D022 VNi3 (space group #139), (100) facet, 5.2 Å thick film by r2SCAN -> work function 4.68 eV
PdIr (space group R-3m), (10-11) surface, 9.4 Å film by r2SCAN -> work function 5.11 eV
hexagonal chromium disilicide, (0001) facet, 10.5 Å thick film by LDA -> work function 4.50 eV [lab value: CrSi2 (P6222): work function 3.9 eV (approximate mid-value of reported values)]
δ′-LiAl3 (space group Pm-3m), (111) surface, 11.6 Å film by PBE+D2 -> work function 4.00 eV
orthorhombic ordered NiSi0.5Ge0.5 (space group #26), (010) facet, 5.7 Å thick film by r2SCAN -> work function 4.37 eV
TaP (space group I41md), (110) surface, 3.5 Å film by r2SCAN -> work function 4.28 eV
orthorhombic K2PdO2 (space group #71), (010) facet, 7.9 Å thick film by PBEsol -> work function 2.35 eV
titanium nitride, (110) facet, 17.8 Å thick film by PBEsol -> work function 3.19 eV [lab value: TiN (Fm-3m): work function 3.74 eV]
CoAl (space group R-3m), (11-20) surface, 8.0 Å film by PBEsol -> work function 4.18 eV
cubic manganese selenide (space group #225), (001) facet, 7.9 Å thick film by PBEsol (remark: not the ground state) -> work function 4.35 eV
orthorhombic Nb2WMo2 (space group #42), (010) facet, 4.6 Å thick film by PBE -> work function 4.47 eV
orthorhombic Ta2NbGe6 (space group #21), (001) facet, 6.8 Å thick film by PBE -> work function 4.35 eV
rhombohedral CdSnPAs (space group #160), (11-20) facet, 6.4 Å thick film by PBEsol -> work function 5.08 eV
body-centered cubic potassium, (111) facet, 12.2 Å thick film by PBE (remark: doubtful: the k-mesh, or the interpolation on it, may be too coarse) -> work function 2.25 eV [lab value: K (A2 (bcc), Im-3m): work function 2.25 eV (photoelectric)]
rhombohedral gallium (space group #166), (0001) facet, 18.4 Å thick film by r2SCAN -> work function 4.61 eV [lab value: Ga (Cmce): work function 4.25 eV]
ordered Al1.5Ga0.5PBr, two-dimensional (2D) nanosheet by rev-vdW-DF2 (remark: doubtful) -> work function 4.92 eV
trigonal CeOS (space group #156), two-dimensional (2D) nanosheet, 2L by HSEsol (remark: doubtful) -> work function 5.78 eV
Co2PdNi2 (space group I4mm), (110) surface, 3.5 Å film by r2SCAN -> work function 4.79 eV
orthorhombic PtPd5Si3 (space group #38), (010) facet, 22.4 Å thick film by PW91 -> work function 4.59 eV
Ti2SnN3Br (space group P4/mmm), (110) surface, 6.5 Å film by PBE -> work function 4.68 eV
tetragonal ZrTiCoSi2 (space group #119), (100) facet, 5.7 Å thick film by PBE -> work function 4.00 eV
monoclinic TiVSi4 (space group #11), (010) facet, 5.3 Å thick film by PBEsol -> work function 4.63 eV
hexagonal CoCu (space group #187), (11-20) facet, 6.2 Å thick film by PBEsol -> work function 4.00 eV
Hf3ZrN4 (space group R-3m), (11-20) surface, 8.0 Å film by LDA -> work function 3.29 eV